compound; symmetry; system; method; result; lab value
CdIn4C4H10F12; R3m; -; DFT (r2SCAN); "density 3.86 g/cc; E_compound − E_competing phases 76 meV per atom; cohesive energy of the solid 3.90 eV atom⁻¹"; -
F6HNaTi; P-1; -; DFT (r2SCAN); "density 2.43 g/cc; E_compound − E_competing phases 46 meV per atom; cohesive energy of the solid 4.56 eV atom⁻¹"; -
O5SiSn2Zn; P212121; -; r²SCAN+rVV10; "density 4.95 g/cc; E_compound − E_competing phases 84 meV per atom; cohesive energy of the solid 5.04 eV atom⁻¹"; -
Bi3Ca3Rh; R-3m; -; DFT (r2SCAN); "density 6.68 g/cc; E_compound − E_competing phases 63 meV per atom; cohesive energy of the solid 3.42 eV atom⁻¹; density of states at the Fermi energy 0.39 per eV per atom"; -
AlCu5O3S; P1; -; r²SCAN+rVV10; "density 6.14 g/cc; E_compound − E_competing phases 94 meV per atom; cohesive energy of the solid 4.69 eV atom⁻¹; density of states at the Fermi energy 0.12 per eV per atom"; -
GeIrO4; Cmmm; -; DFT (r2SCAN); "density 9.02 g/cc; E_compound − E_competing phases 99 meV per atom; cohesive energy of the solid 5.01 eV atom⁻¹; density of states at the Fermi energy 0.24 per eV per atom"; -
PbMn2F6; Pmn21; -; r²SCAN+U; "density 5.10 g/cc; E_compound − E_competing phases 53 meV per atom"; -
Al4B14Cr14Ni3; Cmmm; -; DFT (r2SCAN); "density 6.13 g/cc; E_compound − E_competing phases 6 meV per atom; cohesive energy of the solid 5.14 eV atom⁻¹; density of states at the Fermi energy 0.42 per eV per atom"; -
Cu2HfNb; Pccm; without spin polarization; DFT (r2SCAN); "density 10.55 g/cc; cohesive energy of the solid 5.24 eV atom⁻¹; density of states at the Fermi energy 0.684 per eV per atom"; -
Co2InAlO6; P-1; -; r²SCAN+U; "density 5.32 g/cc; E_compound − E_competing phases 141 meV per atom"; -
SnV3; Pm-3n; -; DFT (r2SCAN); "density 7.10 g/cc; E_compound − E_competing phases -17 meV per atom; cohesive energy of the solid 4.47 eV atom⁻¹; density of states at the Fermi energy 0.18 per eV per atom"; -
BaLa2MnO6; P21; -; r²SCAN+U; "density 6.32 g/cc; E_compound − E_competing phases 23 meV per atom"; -
Sr2GaTaO6; I4/m; -; DFT (r2SCAN); "density 7.07 g/cc; E_compound − E_competing phases -35 meV per atom; cohesive energy of the solid 6.19 eV atom⁻¹"; -
CuTa2Se4; P3m1; no spin; r²SCAN+rVV10; "density 8.74 g/cc; cohesive energy of the solid 5.28 eV atom⁻¹; density of states at the Fermi energy 0.379 per eV per atom"; -
Cu2MoO5; I41/a; -; r²SCAN+U; "density 5.34 g/cc; E_compound − E_competing phases 62 meV per atom"; -
As4BaHg2Mn4Sr2; I4/mmm; -; DFT (r2SCAN); "density 6.60 g/cc; E_compound − E_competing phases 22 meV per atom; cohesive energy of the solid 3.23 eV atom⁻¹; density of states at the Fermi energy 0.27 per eV per atom"; -
Ag3B3Hf2; Cmcm; -; DFT (r2SCAN); density 11.02 g/cc; -
yttria; P63/mmc; -; DFT (r2SCAN); "density 4.92 g/cc; E_compound − E_competing phases 121 meV per atom; cohesive energy of the solid 7.10 eV atom⁻¹"; "Y2O3 (Ia-3): cohesive energy = 7.257 eV per atom (heats of formation); Y2O3 (bcc, Ia-3): density = 5.03 g/cm³"
IrLi3Mg2Ni2O8; Cmm2; -; r²SCAN+U; "density 5.80 g/cc; E_compound − E_competing phases 36 meV per atom"; -
AlLaSr; Cmcm; -; DFT (r2SCAN); "density 3.61 g/cc; E_compound − E_competing phases 63 meV per atom; cohesive energy of the solid 3.35 eV atom⁻¹; density of states at the Fermi energy 0.92 per eV per atom"; -
PrH3; Pnnm; -; DFT (r2SCAN); "density 5.70 g/cc; E_compound − E_competing phases 32 meV per atom"; PrH3 (amorphous): density = 5.5 g/cm³
Cu4Bi2O; I4/mmm; -; r²SCAN+rVV10; "density 10.27 g/cc; E_compound − E_competing phases 301 meV per atom; cohesive energy of the solid 3.52 eV atom⁻¹; density of states at the Fermi energy 0.34 per eV per atom"; -
Al2CoGa; Cm; -; DFT (r2SCAN); "density 5.31 g/cc; E_compound − E_competing phases 13 meV per atom; cohesive energy of the solid 4.00 eV atom⁻¹; density of states at the Fermi energy 0.23 per eV per atom"; -
BaCu2Ti4; P4/nmm; -; DFT (r2SCAN); "density 4.90 g/cc; E_compound − E_competing phases 28 meV per atom; cohesive energy of the solid 4.15 eV atom⁻¹; density of states at the Fermi energy 0.55 per eV per atom"; -
LaO6Pd2V; P-1; -; DFT (r2SCAN); "density 5.78 g/cc; E_compound − E_competing phases 94 meV per atom; cohesive energy of the solid 5.50 eV atom⁻¹; density of states at the Fermi energy 0.05 per eV per atom"; -
HfNi3O5; P21/c; -; r²SCAN+U; "density 7.71 g/cc; E_compound − E_competing phases 38 meV per atom"; -
Al2CuP5Sn2; C2; -; DFT (r2SCAN); "density 3.90 g/cc; E_compound − E_competing phases 10 meV per atom; cohesive energy of the solid 3.81 eV atom⁻¹"; -
orthorhombic LaFeO3; Pnma; -; r²SCAN+U; "density 6.60 g/cc; E_compound − E_competing phases -81 meV per atom"; density = 6.656 g/cm³ (orthorhombic perovskite, Pbnm setting, X-ray density)
ordered Ba0.5Ca0.5GeO3; P-1; without spin polarization; DFT (r2SCAN); "density 4.66 g/cc; cohesive energy of the solid 5.42 eV atom⁻¹"; -
Cu2FeIn2MnO8; P21/m; -; r²SCAN+U; "density 6.06 g/cc; E_compound − E_competing phases 30 meV per atom"; -
Al2CoSi; Pna21; -; DFT (r2SCAN); "density 4.38 g/cc; E_compound − E_competing phases 60 meV per atom; cohesive energy of the solid 4.44 eV atom⁻¹; density of states at the Fermi energy 0.32 per eV per atom"; -
Ba2BiGaO5; P21; -; r²SCAN+U; density 6.92 g/cc; -